Simulation summary

r²SCAN run on Si2C (space group I-4m2, tetragonal), neutral vacancy on the Si sublattice (next to 4 C), simulation box of 54 atoms finished: mean outward shift of the defect site's first shell of neighbours = 0.244 Å, largest shift of a host atom = 0.246 Å
r²SCAN run on ordered Ba0.5Ca0.5Pd5 (space group Pmmm, orthorhombic), neutral vacancy on the Pd sublattice (site 3 of 5), simulation box of 24 atoms finished: mean outward shift of the defect site's first shell of neighbours = -0.041 Å, largest shift of a host atom = 0.114 Å
r²SCAN run on Si2GeSn (space group P-3m1), neutral Si-on-Sn antisite, 32-atom cell finished: mean outward shift of the defect site's first shell of neighbours = -0.148 Å, largest shift of a host atom = 0.184 Å
r²SCAN run on La3ScZn4 (space group P4/mmm, tetragonal), neutral vacancy on the Zn sublattice (5-fold site), simulation box of 32 atoms finished: mean outward shift of the defect site's first shell of neighbours = 0.002 Å, largest shift of a host atom = 0.272 Å
r²SCAN run on TaFePt2 (space group I4/mmm, tetragonal), neutral vacancy on the Ta sublattice, simulation box of 36 atoms finished: mean outward shift of the defect site's first shell of neighbours = -0.033 Å, largest shift of a host atom = 0.108 Å
r²SCAN run on Sr2Cu3Se2O2 (space group I4/mmm, tetragonal), neutral vacancy on the Se sublattice, simulation box of 36 atoms finished: mean outward shift of the defect site's first shell of neighbours = -0.242 Å, largest shift of a host atom = 0.249 Å
r²SCAN+D3(BJ) run on Zr2Pt3Se10 (space group P-3m1, trigonal), neutral vacancy on the Zr sublattice, simulation box of 45 atoms finished: mean outward shift of the defect site's first shell of neighbours = -0.036 Å, largest shift of a host atom = 0.406 Å
r²SCAN run on Y2Sc2O (space group P4/mmm), neutral Sc vacancy (14-fold site), 30-atom cell finished: mean outward shift of the defect site's first shell of neighbours = 0.177 Å, largest shift of a host atom = 0.177 Å
r²SCAN run on Ag9Zn2Ga (space group P4/mmm, tetragonal), neutral Zn antisite on the Ag site (site 4 of 4), simulation box of 24 atoms finished: mean outward shift of the defect site's first shell of neighbours = -0.025 Å, largest shift of a host atom = 0.099 Å
r²SCAN run on ordered Ge1.75Si0.25C (space group P3m1, trigonal), neutral Ge antisite on the C site (site 1 of 4), simulation box of 36 atoms finished: mean outward shift of the defect site's first shell of neighbours = 0.300 Å, largest shift of a host atom = 0.390 Å
r²SCAN run on Cu2HfAs2 (space group P-3m1, trigonal), neutral Cu antisite on the Hf site, simulation box of 30 atoms finished: mean outward shift of the defect site's first shell of neighbours = -0.078 Å, largest shift of a host atom = 0.078 Å
r²SCAN run on beta-Mg2Si, neutral vacancy on the Si sublattice, simulation box of 48 atoms finished: mean outward shift of the defect site's first shell of neighbours = -0.030 Å, largest shift of a host atom = 0.030 Å
GGA-PBEsol run on RuIr3Co3 (space group P6_3/m, hexagonal), neutral vacancy on the Ir sublattice, simulation box of 28 atoms finished: mean outward shift of the defect site's first shell of neighbours = -0.034 Å, largest shift of a host atom = 0.061 Å
r²SCAN run on VFe4Al3 (space group P4/mmm, tetragonal), neutral vacancy on the Al sublattice (site 1 of 2), simulation box of 32 atoms (remark: doubtful) finished: mean outward shift of the defect site's first shell of neighbours = -0.174 Å, largest shift of a host atom = 0.180 Å
r²SCAN+rVV10 run on TiSnPt2Se8 (space group C2/m, monoclinic), neutral vacancy on the Se sublattice (site 4 of 4), simulation box of 24 atoms finished: mean outward shift of the defect site's first shell of neighbours = 0.045 Å, largest shift of a host atom = 0.333 Å
r²SCAN run on Y3Pd12In (space group P4/mmm, tetragonal), neutral vacancy on the Y sublattice (site 1 of 2), simulation box of 32 atoms finished: mean outward shift of the defect site's first shell of neighbours = -0.085 Å, largest shift of a host atom = 0.155 Å
GGA-PBEsol run on Ce2Fe12Co5 (space group R-3m, rhombohedral), neutral vacancy on the Co sublattice (13-fold site), simulation box of 38 atoms (remark: doubtful) finished: mean outward shift of the defect site's first shell of neighbours = -0.006 Å, largest shift of a host atom = 0.235 Å
r²SCAN run on Pb5SSe3Te (space group Cm, monoclinic), neutral Pb antisite on the Se site (site 1 of 3), simulation box of 30 atoms finished: mean outward shift of the defect site's first shell of neighbours = 0.065 Å, largest shift of a host atom = 0.105 Å
r²SCAN run on Mg2ScCu (space group P4mm, tetragonal), neutral Cu antisite on the Sc site, simulation box of 32 atoms finished: mean outward shift of the defect site's first shell of neighbours = 0.013 Å, largest shift of a host atom = 0.134 Å
HSE run on TlAlI4 (space group P2_1/c, monoclinic), neutral vacancy on the I sublattice (site 4 of 4), simulation box of 24 atoms finished: mean outward shift of the defect site's first shell of neighbours = -0.222 Å, largest shift of a host atom = 0.895 Å
r²SCAN run on In2Al3P2As3 (space group Cm, monoclinic), neutral vacancy on the P sublattice (next to 2 Al and 2 In), simulation box of 30 atoms finished: mean outward shift of the defect site's first shell of neighbours = -0.165 Å, largest shift of a host atom = 0.468 Å
r²SCAN+rVV10 run on Ta2Mo2Se5Te3 (space group P1, triclinic), neutral vacancy on the Mo sublattice (site 1 of 2), simulation box of 24 atoms finished: mean outward shift of the defect site's first shell of neighbours = 0.018 Å, largest shift of a host atom = 0.595 Å
r²SCAN run on ordered Pt2Ge0.5Si0.5 (space group P4/mmm, tetragonal), neutral vacancy on the Si sublattice, simulation box of 24 atoms finished: mean outward shift of the defect site's first shell of neighbours = -0.045 Å, largest shift of a host atom = 0.045 Å
r²SCAN run on La5Pd2Au (space group I4/mcm, tetragonal), neutral vacancy on the La sublattice (12-fold site), simulation box of 32 atoms finished: mean outward shift of the defect site's first shell of neighbours = -0.106 Å, largest shift of a host atom = 0.749 Å
r²SCAN run on TaW6Mo (space group Cmmm), neutral Ta vacancy, 32-atom cell finished: mean outward shift of the defect site's first shell of neighbours = -0.049 Å, largest shift of a host atom = 0.052 Å
r²SCAN run on Hf3Zr3TaN8 (space group R-3m, rhombohedral), neutral vacancy on the Hf sublattice, simulation box of 30 atoms finished: mean outward shift of the defect site's first shell of neighbours = 0.119 Å, largest shift of a host atom = 0.136 Å
HSE run on In4Al4P3As5 (space group Cm), neutral As-on-Al antisite (next to 1 As and 3 P), 32-atom cell finished: mean outward shift of the defect site's first shell of neighbours = 0.124 Å, largest shift of a host atom = 0.193 Å
r²SCAN run on TaSiC2 (space group P-4m2, tetragonal), neutral vacancy on the C sublattice (next to 2 Si and 2 Ta), simulation box of 32 atoms finished: mean outward shift of the defect site's first shell of neighbours = -0.154 Å, largest shift of a host atom = 0.242 Å
GGA-PBEsol run on Hf2TiInN (space group P4/mmm, tetragonal), neutral vacancy on the N sublattice, simulation box of 30 atoms finished: mean outward shift of the defect site's first shell of neighbours = -0.043 Å, largest shift of a host atom = 0.098 Å
r²SCAN run on Ba2Ag3InAl4 (space group P-4m2, tetragonal), neutral vacancy on the Ba sublattice, simulation box of 30 atoms finished: mean outward shift of the defect site's first shell of neighbours = -0.062 Å, largest shift of a host atom = 0.180 Å
r²SCAN run on WMo3Ge5Si3 (space group P4mm, tetragonal), neutral Ge antisite on the Si site (next to 1 Ge, 1 Mo, 4 Si and 4 W), simulation box of 48 atoms finished: mean outward shift of the defect site's first shell of neighbours = 0.026 Å, largest shift of a host atom = 0.034 Å
r²SCAN run on ScCu4ZnAl2 (space group P4/mmm, tetragonal), neutral vacancy on the Cu sublattice, simulation box of 32 atoms finished: mean outward shift of the defect site's first shell of neighbours = -0.034 Å, largest shift of a host atom = 0.356 Å